With rev-vdW-DF2, we obtain for Ag6 cluster on freestanding monolayer MoS2 with one in 16 top S atoms missing (lowest form found, unreacted with the surface) (remark: the same calculation in r2SCAN+rVV10 missed its lab check) an E_form per atom (vs. bulk metal) of 0.91 eV and a mean adsorption energy per atom relative to free atoms (positive = exothermic) of 1.86 eV.
Calculations on S substituting for Al at the Σ3 (111)[1-10] symmetric tilt grain boundary in CsCl-type NiAl (one solute atom per 0.57 nm²) with RPBE (remark: not checked against measurements) yield an energy change on moving the solute from a substitutional site in bulk NiAl to the most stable segregation site of -0.71 eV.